First-principles data

Q: What does PBEsol+U+V (U and V by linear response) give for zincblende cobalt monoxide (#216) (element: Co)?
A: The Eg (PBEsol+U+V) is 1.94 eV.